Computed values

| Crystal | Space group | Functional | Remark | Energy of mixing from MgCd2SSe2 and MgCd2STe2 in the Immm structure [meV/atom] |
|---|---|---|---|---|
| MgCd2STeSe | C2/c | PBEsol | doubtful: the cell and its end members may not have kept one structure | 7.955 |